Computed values

1. Ag2Te (I4132), ion: Ag, by: vacancy, directions: 1: r2SCAN+rVV10 (on a learned potential's structures, which DFT didn't relax again where its forces were small, with any size correction from that potential's own relaxations) activation energy for silver migration by the vacancy mechanism along the most favourable path 0.07 eV